DFT results

[DFT-r2SCAN] MgZn5O6 (space group P2), neutral O vacancy (next to 4 Zn), 24-atom cell: mean outward relaxation of the nearest neighbours around the defect = -0.181 Å, greatest distance moved by any host atom = 0.203 Å
[DFT-r2SCAN] Ta₂Nb (space group I4/mmm, No. 139), neutral vacant tantalum site, calculated in a cell of 27 atoms: mean outward relaxation of the nearest neighbours around the defect = -0.120 Å, greatest distance moved by any host atom = 0.135 Å
[r²SCAN+D3(BJ)] GaAlTeSe (space group P3m1, No. 156), neutral tellurium-on-selenium antisite defect (site 1 of 4), calculated in a cell of 48 atoms: mean outward relaxation of the nearest neighbours around the defect = 0.112 Å, greatest distance moved by any host atom = 0.114 Å
[DFT-r2SCAN] Fe2CoNi5 (space group Pbam), neutral Ni vacancy (site 3 of 3), 32-atom cell: mean outward relaxation of the nearest neighbours around the defect = -0.023 Å, greatest distance moved by any host atom = 0.070 Å
[DFT-HSE06] Ca₂FeSbO₆ (space group P2₁/c, No. 14), neutral vacant calcium site, calculated in a cell of 40 atoms (remark: not the ground state): mean outward relaxation of the nearest neighbours around the defect = 0.143 Å, greatest distance moved by any host atom = 0.224 Å
[DFT-r2SCAN] Pb₂Cd₆Se₅Te₃ (space group P1, No. 1), neutral selenium-on-lead antisite defect (next to 4 Se and 1 Te), calculated in a cell of 32 atoms: mean outward relaxation of the nearest neighbours around the defect = -0.018 Å, greatest distance moved by any host atom = 0.748 Å
[DFT-r2SCAN] Zr₃Pd₄Sb₄ (space group P1, No. 1), neutral vacant zirconium site (11-fold site), calculated in a cell of 33 atoms: mean outward relaxation of the nearest neighbours around the defect = -0.007 Å, greatest distance moved by any host atom = 0.132 Å
[DFT-HSE06] PbPdF₄ (space group I4/mcm, No. 140), neutral vacant palladium site, calculated in a cell of 24 atoms: mean outward relaxation of the nearest neighbours around the defect = 0.259 Å, greatest distance moved by any host atom = 1.247 Å
[DFT-r2SCAN] ZnIn₆GeN₈ (space group Pm, No. 6), neutral vacant indium site (site 6 of 6), calculated in a cell of 32 atoms: mean outward relaxation of the nearest neighbours around the defect = 0.164 Å, greatest distance moved by any host atom = 0.181 Å
[DFT-r2SCAN] SrCa3Mg4 (space group P4/mmm), neutral Sr-on-Mg antisite, 32-atom cell (remark: doubtful: the result may have an error that comes from the set-up or the analysis): mean outward relaxation of the nearest neighbours around the defect = 0.078 Å
[DFT-r2SCAN] Ta₃NbMo₂ (space group P4/mmm, No. 123), neutral vacant molybdenum site, calculated in a cell of 24 atoms: mean outward relaxation of the nearest neighbours around the defect = -0.012 Å, greatest distance moved by any host atom = 0.024 Å
[DFT-HSE06] Ba₂VPO₇ (space group Cm, No. 8), neutral vacant oxygen site (site 3 of 5), calculated in a cell of 33 atoms: mean outward relaxation of the nearest neighbours around the defect = -0.142 Å, greatest distance moved by any host atom = 0.142 Å
[DFT-r2SCAN] Ag₂In₃Bi (space group Fmm2, No. 42), neutral vacant bismuth site, calculated in a cell of 36 atoms: mean outward relaxation of the nearest neighbours around the defect = -0.121 Å, greatest distance moved by any host atom = 0.301 Å
[DFT-r2SCAN] Sc₂C₃N₆ (space group C2/m, No. 12), neutral vacant nitrogen site (site 2 of 3), calculated in a cell of 33 atoms: mean outward relaxation of the nearest neighbours around the defect = -0.280 Å, greatest distance moved by any host atom = 0.312 Å
[DFT-r2SCAN] BaRuIrGe₂ (space group I4̄m2, No. 119), neutral vacant germanium site, calculated in a cell of 25 atoms: mean outward relaxation of the nearest neighbours around the defect = -0.084 Å, greatest distance moved by any host atom = 0.252 Å
[DFT-PBEsol] MnCr₂S₄ (space group P1̄, No. 2), neutral vacant sulfur site (4-fold site), calculated in a cell of 28 atoms: mean outward relaxation of the nearest neighbours around the defect = 0.131 Å, greatest distance moved by any host atom = 0.191 Å
[DFT-r2SCAN] NiCr₂TiO₆ (space group R3, No. 146), neutral vacant oxygen site (site 1 of 2), calculated in a cell of 40 atoms: mean outward relaxation of the nearest neighbours around the defect = -0.008 Å, greatest distance moved by any host atom = 0.109 Å
[DFT-r2SCAN] Ir₅GaAl₄ (space group P4/mmm, No. 123), neutral gallium-on-aluminum antisite defect (site 2 of 2), calculated in a cell of 40 atoms: mean outward relaxation of the nearest neighbours around the defect = 0.006 Å, greatest distance moved by any host atom = 0.013 Å
[DFT-r2SCAN] Zr2PtNi3Si4 (space group P-4m2), neutral Zr vacancy, 40-atom cell: mean outward relaxation of the nearest neighbours around the defect = -0.007 Å, greatest distance moved by any host atom = 0.061 Å
[DFT-r2SCAN] SnGe11Si4 (space group P1), neutral Ge vacancy (site 7 of 11), 32-atom cell: mean outward relaxation of the nearest neighbours around the defect = -0.077 Å, greatest distance moved by any host atom = 0.370 Å
[DFT-r2SCAN] FeCo2PdNi4 (space group P-4m2), neutral Fe-on-Ni antisite (next to 4 Co, 4 Ni and 4 Pd), 32-atom cell: mean outward relaxation of the nearest neighbours around the defect = 0.010 Å, greatest distance moved by any host atom = 0.021 Å
[DFT-r2SCAN] In2Ga5P4As3 (space group Cm), neutral In vacancy (site 1 of 2), 28-atom cell: mean outward relaxation of the nearest neighbours around the defect = -0.246 Å, greatest distance moved by any host atom = 0.294 Å
[DFT-r2SCAN] InAl₅PAs₅ (space group P1, No. 1), neutral vacant arsenic site (site 1 of 5), calculated in a cell of 36 atoms: mean outward relaxation of the nearest neighbours around the defect = -0.204 Å, greatest distance moved by any host atom = 0.739 Å
[DFT-r2SCAN] ZrAuCu₄ (space group F4̄3m, No. 216), neutral gold-on-copper antisite defect, calculated in a cell of 24 atoms: mean outward relaxation of the nearest neighbours around the defect = 0.070 Å, greatest distance moved by any host atom = 0.076 Å